At the PET-OMat-S (machine-learned potential) level, Sc₂TeS (R3̄m) shows a G_Hill of 42.61 GPa, a Young's modulus E in the Hill approximation of 108.3 GPa, a second-order elastic constant C11 of 128.3 GPa, a second-order elastic constant C12 of 45.94 GPa, a second-order elastic constant C13 of 56.40 GPa and a second-order elastic constant C33 of 136.4 GPa.
At the PET-OMat-S (machine-learned potential) level, Cu₂LuMg (Fm3̄m) shows a G_Hill of 23.59 GPa, a Young's modulus E in the Hill approximation of 63.63 GPa, a second-order elastic constant C11 of 95.47 GPa, a second-order elastic constant C12 of 57.43 GPa, a second-order elastic constant C44 of 27.24 GPa and a ν_VRH of 0.349.
At the GGA-PBEsol level, Sr₂CaNBi (P4/mmm) shows a G_Hill of 42.17 GPa, a Young's modulus E in the Hill approximation of 99.11 GPa, a frequency of the highest optical mode at Γ in the computed cell of 386.5 1/cm, a ν_VRH of 0.175, a speed of sound (longitudinal, polycrystalline) of 4.387 km/s and a transverse sound velocity vt of the polycrystalline aggregate of 2.753 km/s.
According to PET-MAD-S 1.6 (machine-learned potential), Cd₂BeMgTe₄ (P3m1) (with the lattice vectors of MgBeZn₂Te₄) has a G_Hill of 11.88 GPa, a Young's modulus E in the Hill approximation of 33.56 GPa, a second-order elastic constant C11 of 77.45 GPa, a second-order elastic constant C12 of 54.04 GPa, a second-order elastic constant C13 of 50.78 GPa and a second-order elastic constant C33 of 113.9 GPa.
According to SevenNet-0 (machine-learned potential), Co₄Ir₂V₃Ta (Pmc2₁) has a G_Hill of 33.81 GPa, a Young's modulus E in the Hill approximation of 96.67 GPa, a frequency of the highest optical mode at Γ in the computed cell of 259.6 1/cm, a ν_VRH of 0.430, a speed of sound (longitudinal, polycrystalline) of 4.762 km/s and a transverse sound velocity vt of the polycrystalline aggregate of 1.671 km/s.
At the rVV10 level, C₆F₄BrNO (P2₁) shows a G_Hill of 4.63 GPa, a Young's modulus E in the Hill approximation of 12.28 GPa and a ν_VRH of 0.327.
At the EAM (force field) level, Ni₅Mo (Cmmm) shows a G_Hill of 54.00 GPa, a Young's modulus E in the Hill approximation of 145.8 GPa, a ν_VRH of 0.350, a speed of sound (longitudinal, polycrystalline) of 4.988 km/s, a transverse sound velocity vt of the polycrystalline aggregate of 2.397 km/s and a θD from the mean sound velocity of 355.8 K.
At the SevenNet-0 (machine-learned potential) level, LuY₃La₂O₉ (P3m1) shows a G_Hill of 26.23 GPa, a Young's modulus E in the Hill approximation of 73.72 GPa, a second-order elastic constant C11 of 200.9 GPa, a second-order elastic constant C12 of 137.7 GPa, a second-order elastic constant C13 of 91.04 GPa and a second-order elastic constant C33 of 153.9 GPa.
According to SevenNet-0 (machine-learned potential), In₃Cs₂I₂Br₃ (C2/m) (remark: doubtful: it relaxed to a cell whose proportions differ from the given one's by over 8%) has a G_Hill of 3.05 GPa, a Young's modulus E in the Hill approximation of 8.15 GPa, a ν_VRH of 0.335, a speed of sound (longitudinal, polycrystalline) of 1.762 km/s, a transverse sound velocity vt of the polycrystalline aggregate of 0.878 km/s and a θD from the mean sound velocity of 81.69 K.
At the PET-MAD-S 1.6 (machine-learned potential) level, SnCdGePAs (P1) shows a G_Hill of 29.03 GPa, a Young's modulus E in the Hill approximation of 74.27 GPa, a ν_VRH of 0.279, a speed of sound (longitudinal, polycrystalline) of 4.098 km/s, a transverse sound velocity vt of the polycrystalline aggregate of 2.267 km/s and a θD from the mean sound velocity of 260.4 K.
According to SevenNet-l3i5 (machine-learned potential), Zr6O3N (R-3) has a G_Hill of 63.91 GPa, a Young's modulus E in the Hill approximation of 173.9 GPa, a frequency of the highest optical mode at Γ in the computed cell of 509.8 1/cm, an energy relative to the ordered R3 structure of 11.76 meV/atom, a ν_VRH of 0.361 and a speed of sound (longitudinal, polycrystalline) of 6.479 km/s.
According to PET-MAD-S 1.6 (machine-learned potential), Ta₆Nb₂HfC₆ (Immm) has a G_Hill of 108.5 GPa, a Young's modulus E in the Hill approximation of 278.4 GPa, a ν_VRH of 0.282, a speed of sound (longitudinal, polycrystalline) of 5.285 km/s, a transverse sound velocity vt of the polycrystalline aggregate of 2.910 km/s and a θD from the mean sound velocity of 409.1 K.